First-principles data

Mg3Ag4In (space group R-3m), (01-18) surface | r2SCAN+rVV10 | work function: 4.28 eV
α-tungsten monoboride (space group I4₁/amd) | r2SCAN, for its lowest face | surface energy: 2.43 J/m² | work function: 4.78 eV
monoclinic Al21 Ho4 Ni10 (space group C2/m) | r2SCAN | density: 5.71 g/cm³ | energy above competing phases: 7 meV/atom | states at Fermi level: 0.29 per eV per atom
orthorhombic Bi1 Cu1 Se2 (space group Pnma) | r2SCAN+rVV10 | volume: 24.6 Å³ per atom
orthorhombic In4 Pt1 Sr1 (space group Cmcm) | r2SCAN+rVV10 | bulk modulus: 65 GPa
hexagonal Ag1 Ba1 Bi1 (space group P6₃/mmc) | r2SCAN+rVV10 | formation energy: -0.79 eV per atom
hexagonal Ga3 Mg1 Ti5 (space group P6₃/mcm), (11-22) slab | r2SCAN | work function: 4.04 eV
monoclinic O5 Pb3 Sn1 (space group P2₁) | HSE06 | theoretical band gap: 3.28 eV
orthorhombic Br1 Ho1 Se1 (space group Pmmn), O interstitial defect | r2SCAN+rVV10, against HSE06's band edges (remark: 4f levels left out) | defect's acceptor level, above the valence-band top: 1.74 eV | defect's deepest level, from the nearer band edge: 1.42 eV
orthorhombic Ge1 Hf1 Te4 (space group Cmc2₁) | QSGW | least direct gap by QSGW: 0.91 eV
triclinic Ag40 Au15 Pt1 (space group P1) | r2SCAN | density: 12.77 g/cm³ | energy above competing phases: 13 meV/atom | cohesive energy: 3.12 eV/atom | states at Fermi level: 0.26 per eV per atom
Bi2CdTiO6 (space group R3) | r2SCAN | shear modulus: 20 GPa | Young's modulus: 57 GPa
rhombohedral bismuth ferrite (space group R3c), neutral O vacancy | r2SCAN | change of the net moment by a vacancy: 0.00 μB
monoclinic Al1 As8 B15 P8 (space group C2) | r2SCANh | formation energy: -0.26 eV per atom
triclinic Co1 O32 W8 Zn15 (space group P1) | r2SCAN+U (remark: the magnetic order is undecided) | net magnetic moment: 0.05 μB per atom
As2TeSe2 (space group C2/m), (201) surface | r2SCAN+rVV10 | ionization potential: 5.29 eV
CaCdGa (space group Pnma) | r2SCAN+rVV10 | volume: 23.0 Å³ per atom
rhombohedral Al4 Cd1 S1 Sb4 (space group R3m) | r2SCAN | formation energy: -0.39 eV per atom
cubic Al2 Co1 (space group Fd-3m), H interstitial defect | revTPSS (remark: in a cell of 24 atoms) | binding energy of one added H atom: -0.14 eV | volume that one added H atom takes up: 2.6 Å³
tetragonal Ge1 Ru1 Sr1 (space group P4/nmm) | r2SCAN | volume: 23.2 Å³ per atom
Cs2MnF8 (space group Pnma) | r2SCAN+rVV10 | density: 4.31 g/cm³ | energy above competing phases: 253 meV/atom | cohesive energy: 3.37 eV/atom
KPt2In2 (space group I4/mmm) | r2SCAN+rVV10 | bulk modulus: 82 GPa
orthorhombic Hf1 O4 Sn1 (space group Cmmm), carriers: electrons | HSE06 with spin-orbit coupling where it matters, at 300 K | density-of-states mass of the electrons in HSE06: 0.36 mₑ
cubic Cr1 V1 (space group Pm-3m), (110) slab | r2SCAN | surface energy: 2.64 J/m²
sulvanite-type copper tantalum selenide | r2SCAN+rVV10 | bulk modulus: 41 GPa
rhombohedral B6 Ba2 Mg1 O12 (space group R-3) | r2SCAN | elongation of the equilibrium shape: 1 | flatness of the equilibrium shape: 1.828 | share of the equilibrium shape on its main form of face: 60 % | mean surface energy of the equilibrium shape: 0.54 J/m² | formation energy of a 5 nm particle: -2.811 eV per atom | sphericity of the equilibrium shape: 0.87
tetragonal LaSb (lanthanum antimonide) (space group P4/mmm), (112) slab | r2SCAN+rVV10 | work function: 2.92 eV
BaSrTa2O7 (space group Immm) | r2SCAN+rVV10 | density: 7.39 g/cm³ | energy above competing phases: -8 meV/atom | cohesive energy: 7.09 eV/atom
orthorhombic AlSbO₄ (aluminum antimonate) (space group Cmmm) | r2SCAN | shear modulus: 135 GPa | Young's modulus: 337 GPa
δ-NiIn (space group Pm-3m), (110) slab | RPA, on RPBE's structures | adsorption energy of H in the RPA: -0.20 eV | adsorption energy of CO in the RPA: -0.83 eV | adsorption energy of H less that of CO in the RPA: 0.64 eV
AlN (aluminum nitride), Na interstitial defect | r2SCAN | volume that one added Na atom takes up: 15.8 Å³ | change of the cell's net moment with one Na atom added: 0.00 μB
SrHf3N4 (space group R-3m), (0001) surface, slab: large | RPBE | adsorption energy of H by RPBE: -0.46 eV | adsorption energy of S by RPBE: -2.24 eV | adsorption energy of H less that of S by RPBE: 1.78 eV